DFT results

revPBE+D3 gives an ultrathin sheet of stannic sulfide (SnS2) (2L, parallel, top-layer S over bottom-layer Sn) an EA of 5.30 eV.